Computed values

Calculations on Sn$_{2}$Pt$_{2}$Ba (No. 139) with r²SCAN yield a DOS near E$_{F}$ (about ±0.2 eV) of 0.521 states/eV per atom.